Formula	Symmetry	Functional	Result
Rb4NaHg3F12	Im-3m	r2SCAN meta-GGA	Hg quadrupolar asymmetry parameter ηQ 0.00; magnitude of the Hg quadrupole coupling constant 94.7 MHz; highest nuclear quadrupole resonance frequency of mercury 47.4 MHz
Nb₂Co₃Ir	No. 194	r2SCAN meta-GGA	Nb quadrupolar asymmetry parameter ηQ 0.44; Co quadrupolar asymmetry parameter ηQ 0.19
La2ScAu4Al3	P-4m2	r2SCAN meta-GGA	La quadrupolar asymmetry parameter ηQ 0.03
Ba₂PtAu₃Ga₄	No. 115	r2SCAN meta-GGA	Ba quadrupolar asymmetry parameter ηQ 0.23; Vzz at the Pt nucleus 18.5 ×10²¹ V/m²; Pt quadrupolar asymmetry parameter ηQ 0.00
AgCu2IrCl8	P-1	r2SCAN+U	Ag quadrupolar asymmetry parameter ηQ 0.81; Cu quadrupolar asymmetry parameter ηQ 0.29
La₆PdZn	No. 139	r2SCAN meta-GGA	Zn quadrupolar asymmetry parameter ηQ 0.00
Hf3Ir5B2	P4/mbm	r2SCAN meta-GGA	B quadrupolar asymmetry parameter ηQ 0.07
YZr₃	No. 187	r2SCAN meta-GGA	Y quadrupolar asymmetry parameter ηQ 0.04
CoIr₂	No. 71	r2SCAN meta-GGA	Co quadrupolar asymmetry parameter ηQ 0.28; Vzz at the Ir nucleus -4.07 ×10²¹ V/m²; Ir quadrupolar asymmetry parameter ηQ 0.80
NbVPt₂	No. 65	r2SCAN meta-GGA	Nb quadrupolar asymmetry parameter ηQ 0.55; V quadrupolar asymmetry parameter ηQ 0.04
Ta2FePt6	C2/m	r2SCAN meta-GGA	Ta quadrupolar asymmetry parameter ηQ 0.61
NbRh₂Au	No. 59	r2SCAN meta-GGA	Rh quadrupolar asymmetry parameter ηQ 0.16
TaNb3Ir4	Pmma	r2SCAN meta-GGA	Ta quadrupolar asymmetry parameter ηQ 0.71
BaCa₂Ir	No. 63	r2SCAN+rVV10	Ba quadrupolar asymmetry parameter ηQ 0.15
PtBeSi	Pnma	r2SCAN meta-GGA	Si quadrupolar asymmetry parameter ηQ 0.44
CeYZn₂As₂O₂	No. 99	r2SCAN meta-GGA	Y quadrupolar asymmetry parameter ηQ 0.05; Zn quadrupolar asymmetry parameter ηQ 0.69